Simulation summary

a regular Si-Si bond with added OH near the interface of Si4O5N2 on Si(001) (1.0 Å from interface 1 on the Si side) was studied in DFT-HSE06 (remark: one site in one model), where its total spin moment in charge state +1 equals 0.00 μB. Within DFT-HSE06, interstitial O near the interface of amorphous HfO2 on amorphous SiO2 (1.0 Å into the amorphous HfO2 from interface 2, bonded to 2 Hf + 1 O at charge +2, bonded to 2 Hf + 1 Si at charge -2) (remark: one site in one model; the defect moves or rebonds away from this site) is found to have a total spin moment in charge state 0 of 0.00 μB, a d(O–Si), shortest bond of the O atom, q = 0 of 1.645 angstrom and a partial charge of the oxygen atom from intrinsic atomic orbitals, charge state 0 of -0.89 e. Within DFT-HSE06, an S atom replacing the N of an N dangling bond backed by two Si, near the Si3N4 interface on polar GaN faces (a-Si3N4/GaN(0001) Ga-face, interface 1, 2.7 Å into the a-Si3N4) (remark: one site in one model) is found to have a total spin moment in charge state 0 of 0.00 μB, a d(S–Si), shortest bond of the S atom, q = 0 of 2.053 angstrom and a partial charge of the sulfur atom from intrinsic atomic orbitals, charge state 0 of -0.35 e. interstitial H near the Si(111)/Si3N4 interface (host a-Si3N4, depth from interface 2: 0.1 Å, bonded neighbors: 1 N at q = +1, 1 Si at q = -1) was studied in DFT-HSE06 (remark: one site in one model), where its total spin moment in charge state 0 equals 1 μB, its d(H–Si), shortest bond of the H atom, q = 0 equals 1.492 angstrom, its partial charge of the hydrogen atom from intrinsic atomic orbitals, charge state 0 equals -0.13 e and its largest local magnetic moment by Hirshfeld analysis, on Si, charge state 0 equals 0.44 μB. Within DFT-HSE06, a Ga vacancy with added 2 H near the interface of Al2O3 on GaN(0001) (Al2O3/GaN interface 1, gallium-polar (0001) orientation of the GaN, 0.8 Å into the GaN) (remark: one site in one model) is found to have a total spin moment in charge state +2 of 1 μB and a largest local magnetic moment by Hirshfeld analysis, on N, charge state +2 of 0.45 μB. Within DFT-HSE06, N substituting for O near the SiO2/GaN interfaces on both polar faces (amorphous SiO2 on GaN(0001) (Ga face), interface no. 1, 1.3 Å from the interface into the SiO2, nearest neighbours 1 Ga + 1 Si) (remark: one site in one model) is found to have a total spin moment in charge state +3 of 0.00 μB, a length of the shortest bond formed by the N atom, with N, in the +3 charge state of 1.088 angstrom and a partial charge of the nitrogen atom from intrinsic atomic orbitals, charge state +3 of 0.23 e. Within DFT-HSE06, a Ge monovacancy near the interface between GeO2 and Ge(001) (depth 5.1 Å in Ge (interface 1), site coordinated by 4 Ge) (remark: one site in one model) is found to have a total spin moment in charge state -3 of 1 μB, a closest Ge–Ge distance across the vacancy at charge -3 of 3.06 angstrom and a largest local magnetic moment by Hirshfeld analysis, on Ge, charge state -3 of 0.18 μB. V_O+F near the interface of Al2O3 and In-terminated InP(001) (0.1 Å into the amorphous Al2O3 from interface 1, the upper cation-terminated (001) face of InP against Al2O3) was studied in DFT-HSE06 (remark: one site in one model), where its total spin moment in charge state 0 equals 1 μB, its d(F–Al), shortest bond of the F atom, q = 0 equals 1.731 angstrom, its partial charge of the fluorine atom from intrinsic atomic orbitals, charge state 0 equals -0.52 e and its largest local magnetic moment by Hirshfeld analysis, on In, charge state 0 equals 0.45 μB. Within HSE06-D3(BJ) on r2SCAN+rVV10 geometries, one He atom on free-standing monolayer 1H-MoTe2 with one Te vacancy in the upper face (at the transition state for passing through) is found to have a total magnetic moment of 2 μB, a max. antiparallel local moment (PAW sphere, absolute value) of 1.02 μB, a largest site-projected magnetic moment, absolute value within its PAW sphere of 1.42 μB and a computed band gap at Γ for a periodic sheet of 62 atoms of 0.96 eV. an adatom of Au on free-standing monolayer BiOCl was studied in DFT-HSE06 (remark: the same atoms are lower as another defect; such sites, shapes and spins missed their lab check), where its net spin magnetic moment (q = +2) equals 1 μB, its nearest-neighbour Au–Cl distance in charge state +2 equals 2.28 angstrom, its height of gold above the surface atomic plane of the 2D layer (charge state +2) equals 0.77 angstrom, its atomic charge of Au by Bader partitioning, total charge +2 equals 0.39 e, its net spin magnetic moment (q = +1) equals 0.0 μB and its nearest-neighbour Au–Cl distance in charge state +1 equals 2.29 angstrom. Al-site Si near the a-Al2O3/a-SiO2 interface (within a-Al2O3, 0.1 Å beyond interface 2, first shell of 4 O) was studied in DFT-HSE06 (remark: one site in one model), where its total spin moment in charge state 0 equals 1 μB, its d(Si–O), shortest bond of the Si atom, q = 0 equals 1.594 angstrom, its partial charge of the silicon atom from intrinsic atomic orbitals, charge state 0 equals 1.68 e and its largest local magnetic moment by Hirshfeld analysis, on Al, charge state 0 equals 0.31 μB. Within DFT-HSE06, nitrogen vacancy (V_N) in the vicinity of the Si2N2O/Si(001) interface (within a-Si2N2O, 1.4 Å beyond interface 1, first shell of 3 Si) (remark: one site in one model) is found to have a total spin moment in charge state -1 of 0.00 μB and a closest Si–Si distance across the vacancy at charge -1 of 2.33 angstrom. O vacancy decorated with 2 F atoms near the amorphous La2O3/amorphous SiO2 interface (0.5 Å into the a-La2O3 from interface 1) was studied in DFT-HSE06 (remark: one site in one model), where its total spin moment in charge state 0 equals 0.00 μB. Within DFT-HSE06, V_N near the interface of coherently strained Al0.5Ga0.5N on GaN(0001) (6.1 Å inside Al0.5Ga0.5N, measured from interface 1 with the Ga-polar (0001) face of GaN, bonded to 2 Al and 2 Ga) (remark: one site in one model) is found to have a total spin moment in charge state +1 of 0.00 μB and a closest Ga–Ga distance across the vacancy at charge +1 of 3.08 angstrom. Within DFT-HSE06, an O vacancy with added S near the interface of amorphous HfO2 on amorphous Al2O3 (0.1 Å into the amorphous Al2O3 from interface 1) (remark: one site in one model; its depth differs with its charge) is found to have a total spin moment in charge state +3 of 1 μB, a d(S–O), shortest bond of the S atom, q = +3 of 1.595 angstrom, a partial charge of the sulfur atom from intrinsic atomic orbitals, charge state +3 of 0.51 e and a largest local magnetic moment by Hirshfeld analysis, on S, charge state +3 of 0.64 μB. one Br atom on a suspended h-BN monolayer with an SW defect (from-above landing site, relaxed defect with distinguishable upper and lower sides) was studied in HSE06-D3(BJ) on r2SCAN+rVV10 geometries (remark: bonds of the sheet break open; new bonds form within the sheet; the atom heals the defect), where its total magnetic moment equals 1 μB and its computed band gap at Γ for a periodic sheet of 72 atoms equals 1.69 eV.